Calculated properties

According to hybrid DFT (HSE06), cubic Co-Hf-Ga compound Co₄HfGa₃ (space group Im-3m, no. 229) has a computed electronic band gap of 0.00 eV.